DFT results

Q: What does HSE06 ΔSCF on r²SCAN geometries give for an O atom (of a hydroxyl; neighbours Ga at 1.85 Å (which has 4 O), In at 2.40 Å (5 O), In at 2.46 Å (5 O); H at 1.009 Å; 1.01 Å from the defect) at interstitial H (charge -1; as a hydroxyl; nearest metals Ga at 2.4 Å, Zn at 2.5 Å, In at 2.5 Å, Zn at 3.0 Å and In at 3.0 Å) in reduced-density amorphous InGaZnO4 (ρ = 4.75 g cm⁻³) (remark: a learned potential made the glass; it may ionize in a larger cell; metals trap two of the electrons, and in HSE06 such forms are almost never as stable as charge +1; without the cell's charged background, about 0.2 eV higher per unit of positive charge)?
A: The EB(O 1s) − ⟨EB(O 1s, defect-free film)⟩ is 1.16 eV.